Simulation summary

We ran PBEsol on TaCo (P4/nmm) and found that its density of states within about 0.2 eV of the Fermi level is 1.217 states/eV per atom and its mean Fermi velocity is 2.668 10⁵ m/s.